First-principles data

The (001) surface of MnSi2 [I4/mmm] (11.0 Å film) was studied in PBEsol+DMFT, where its computed bandgap energy equals 0.0 eV.
Within r²SCAN+SOC, the (1 0 0) surface plane of Hf2Rh2Au [P4/mbm] (11.0 Å film) (remark: doubtful) is found to have a density of states within about 0.2 eV of the Fermi energy of 0.501 states/eV per atom.
Within r2SCAN, the point defect Ag_Cu (site 1 of 2) in Au5Cu3 [P4/mmm] (8.33% Ag) is found to have a ⟨dNN⟩ (dopant site, 12-fold coordination) of 2.819 Å and a relative variation of the volume per atom of 1.219 %.
Within r2SCAN, Sn substituting for As in SrIr2As2 [I4/mmm] (1 in 10) is found to have a substitution energy E_sub of 0.6 eV.
Within r2SCAN, the point defect Sr_In in corundum-type In2O3 [R-3c] (1 in 16) is found to have a net spin magnetic moment per cell of 1 μB and a largest on-site spin moment of 0.128 μB.
Within r2SCAN, the (1 0 1) surface plane of Sr5CaZn4 [P4/mmm] (11.3 Å film) is found to have a mean distance to the closest neighbouring atom of 3.251 Å, an extent of the slab's atomic coordinates along the surface normal of 10.70 Å and a minimum atomic pair distance r_min of 2.563 Å.
Within r2SCAN, the (1 1 0) surface plane of RuPdP [F-43m] (7.8 Å film) is found to have a density of states within about 0.2 eV of the Fermi energy of 0.541 states/eV per atom.
Within HSE06, the (1 1 0) surface plane of Cs2NaCrF6 [Fm-3m] (6.1 Å film) is found to have a computed bandgap energy of 5.0 eV.
A neutral N interstitial in BaAgGa6 [P4/mmm] (32-atom cell, from the pure elements) was studied in HSE06 (remark: doubtful: it includes the strain energy of another functional's geometry), where its energy of formation equals 0.6 eV.
Within PET-MAD-S 1.6 (machine-learned potential), Mg2HgZn2Te5 [Imm2] is found to have a bulk modulus of 40 GPa.
Within PET-MAD-S 1.6 (machine-learned potential), Li2BaAs2 [I4/mmm] is found to have a formation energy from the elements of -1.1 eV atom⁻¹.
The (1 0 0) surface plane of Ti6RhCu [I4/mmm] (10.6 Å film) was studied in r²SCAN+SOC, where its density of states within about 0.2 eV of the Fermi energy equals 1.141 states/eV per atom.
A neutral Cu interstitial in Ba2Sr2Cu [P4/mmm] (30-atom cell, from the pure elements) was studied in HSE06 (remark: doubtful: it includes the strain energy of another functional's geometry), where its energy of formation equals 0.2 eV.
Within PET-MAD-S 1.6+D3(BJ) (machine-learned potential), SrTaF7 [P21/m] is found to have a formation energy from the elements of -3.9 eV atom⁻¹.
The point defect Si_Ga in Ti3Zn2Ga [C2/m] (1 in 6) was studied in r2SCAN, where its substitution energy E_sub equals -0.3 eV.
The point defect Li_Nb in A15 Nb3Te (4.17% Li) was studied in r2SCAN, where its lattice parameter a equals 5.264 Å, its ⟨dNN⟩ (dopant site, 14-fold coordination) equals 3.057 Å and its relative variation of the volume per atom equals -0.356 %.
Within r2SCAN, the (1 1 0) surface plane of Sr2ZnPAs [Cmc21] (16.3 Å film) is found to have a specific surface energy of 0.9 J/m².
Within PET-OMat-S (machine-learned potential), the (010) surface of La3Ni4Ga2 [C2/m] (4.2 Å film) is found to have a specific surface energy of 1.0 J/m².
The point defect Ag_Au (4-fold site) in BaAu3Ge [C2/m] (1 in 18) was studied in r²SCAN+rVV10, where its substitution energy E_sub equals 0.3 eV.
The (0 0 1) surface plane of B20 MnSi (8.9 Å film) was studied in r2SCAN (remark: doubtful: it includes the strain energy of another functional's geometry), where its specific surface energy equals 1.8 J/m².
The (10-10) surface plane of LaPt2Ga [P63/mmc] (15.2 Å film) was studied in r²SCAN+SOC, where its density of states within about 0.2 eV of the Fermi energy equals 0.501 states/eV per atom.
Within MS0, the point defect Si_N (site 3 of 7) in Sc3In2Ga2N7 [R3m] (14.3% Si) is found to have a computed highest occupied to lowest unoccupied eigenvalue gap of 0.000 eV.
The (110) surface of WIr2In [P4/mmm] (4.0 Å film) was studied in r2SCAN, where its density of states within about 0.2 eV of the Fermi energy equals 0.842 states/eV per atom.
Within rev-vdW-DF2, Si2Sb2Te3S3 [P1] is found to have a formation energy from the elements of -0.3 eV atom⁻¹.